First-principles data

Fe2P-type Pt2Ge (P-62m, hexagonal) / DFT-r2SCAN / ΔEf -0.4 eV atom⁻¹